With HSE06, we obtain for Gd3In5O12 (space group R-3) a computed bandgap of 3.32 eV. With HSE06, we obtain for Mg4Si2O7(NH2)(OH) (space group Cm) a computed bandgap of 5.50 eV. Calculations on NaBaSb (space group P-62m) with G0W0 with spin-orbit coupling yield a computed bandgap of 1.61 eV. With r2SCAN, we obtain for MgSn2As2 (space group R-3m) a computed bandgap of 0.00 eV. Calculations on aluminium phosphate (AlPO4) (space group Pnma) with DD-RSH-CAM yield a computed bandgap of 10.13 eV. In experiments on AlPO4 (phase not stated), the optical gap is 8.1 eV. Calculations on boron (B) (space group C2) (spin polarization neglected) with r2SCAN yield a computed bandgap of 0.00 eV. Experimentally, B (phase not stated) has a band gap of 1.55 eV (298 K). Calculations on Be4As2S (space group P42/nmc) with HSE06 yield a computed bandgap of 1.23 eV. With HSE06, we obtain for TlCd5O(OH)6F5 (space group Pm) a computed bandgap of 2.42 eV. With r2SCAN, we obtain for ReCoCu2AuGe (space group C2/m) a computed bandgap of 0.00 eV. With r2SCAN+rVV10, we obtain for RuSiO6 (space group P-1) a computed bandgap of 0.21 eV. With r2SCAN+U, we obtain for CrTiO4 (space group Cmmm) a computed bandgap of 0.00 eV. Calculations on MnTi2GeO6 (space group P-3) with r2SCAN+U yield a computed bandgap of 1.56 eV. Calculations on CsCaP (space group P4/nmm) with LAK yield a computed bandgap of 1.93 eV. With r2SCAN, we obtain for AgCu2AsS4 (space group I-4) a computed bandgap of 0.14 eV. With r2SCAN+U, we obtain for Mn3WO6 (space group R-3) a computed bandgap of 1.85 eV. Calculations on InGa3O6 (space group Cm) with GW (G0W0 from HSE06) yield a computed bandgap of 4.36 eV. In experiments on (In0.25Ga0.75)2O3 (alloy), the band gap is 4.55 eV (PLD film). With HSE06, we obtain for TlLa2InO6 (space group P2_1/c) a computed bandgap of 2.94 eV. With r2SCAN+rVV10, we obtain for AgGaSnO2 (space group I2_12_12_1) a computed bandgap of 0.00 eV. With r2SCAN, we obtain for FeRuPd2Al4 (space group P4/mmm) a computed bandgap of 0.00 eV. Calculations on calcium metaborate (CaB2O4) (space group P2_1) with HSE06 yield a computed bandgap of 8.40 eV. With r2SCAN+rVV10, we obtain for LaSb2 (space group C2/m) (no spin) a computed bandgap of 0.00 eV. Measurements on LaSb2 (Cmce) find a band gap of 0 eV (a metal, no gap). Calculations on Ba2ZrMoO6 (space group Cm) with r2SCAN+U yield a computed bandgap of 1.34 eV. With r2SCAN+U, we obtain for Cu3FeRh4O9 (space group P-6m2) a computed bandgap of 0.87 eV. With HSE06, we obtain for ZnBe3MoN4 (space group R3m) a computed bandgap of 1.78 eV.